When a neutral W-on-Ta antisite (site 1 of 2) in V2WTa2C5 (space group R3m) (40-atom cell, from the pure elements) is calculated with DFT (r2SCAN) (remark: doubtful: the cells may differ in a second way, such as a distortion that only some of them made, so their differences needn't come from the stated change), the E_f is 1.64 eV.
When a neutral mercury-on-zinc antisite (Hg_Zn) (site 1 of 5) in triclinic HgZn5Se6 (space group P1) (supercell size: 24 atoms, reference: pure elements) is calculated with DFT (r2SCAN), the E_f is 1.30 eV.
When a neutral zirconium-on-nickel antisite (Zr_Ni) in tetragonal Zr4NiCu (space group I422) (supercell size: 24 atoms, reference: pure elements) is calculated with SevenNet-l3i5 (machine-learned potential), the E_f is 2.22 eV.
When a neutral O vacancy (site 2 of 6) in CuGaSn3O8 (space group Cm) (26-atom cell, from the pure elements) is calculated with hybrid DFT (HSE06) (remark: doubtful: it includes the strain energy of another functional's geometry), the E_f is 2.90 eV.
When neutral interstitial oxygen (O_i) in tetragonal AgInGeO4 (space group I-4) (supercell size: 28 atoms, reference: pure elements) is calculated with DFT (LDA) (remark: doubtful: it includes the strain energy of another functional's geometry), the E_f is 0.29 eV.
When a neutral magnesium vacancy (V_Mg) (site 1 of 2) in tetragonal ordered Mg0.5Cd0.25Zn0.25O (space group P4/mmm) (supercell size: 32 atoms, reference: pure elements) is calculated with SevenNet-l3i5 (machine-learned potential), the E_f is 6.48 eV.
We ran SG4 on a neutral S vacancy (site 3 of 10) in Hf2ZrSn2S10 (space group Cm) (30-atom cell, from the pure elements) (remark: doubtful: it includes the strain energy of another functional's geometry) and found that its E_f is 1.92 eV.
We ran OFR2 on a neutral tantalum vacancy (V_Ta) (site 2 of 3) in rhombohedral Ta3WC3 (space group R3m) (supercell size: 28 atoms, reference: pure elements) (remark: doubtful: it includes the strain energy of another functional's geometry) and found that its E_f is 3.86 eV.
When a neutral mercury-on-zirconium antisite (Hg_Zr) in rhombohedral ZrHgS2 (space group R-3m) (supercell size: 28 atoms, reference: pure elements) is calculated with DFT-PBEsol (remark: doubtful), the E_f is 4.57 eV.
We ran r²SCAN+SOC on a neutral sulfur vacancy (V_S) (site 1 of 2) in rhombohedral Y8C3NS4 (space group R-3m) (supercell size: 32 atoms, reference: pure elements) and found that its E_f is 5.18 eV.
When a neutral germanium-on-antimony antisite (Ge_Sb) in rhombohedral Au2GeSb (space group R-3m) (supercell size: 28 atoms, reference: pure elements) is calculated with hybrid DFT (HSE06) (remark: doubtful: it includes the strain energy of another functional's geometry), the E_f is 0.43 eV.
We ran r²SCAN+SOC on a neutral silicon-on-germanium antisite (Si_Ge) in monoclinic GeSi8C (space group Cm) (supercell size: 60 atoms, reference: pure elements) (remark: doubtful: it includes the strain energy of another functional's geometry) and found that its E_f is -0.06 eV.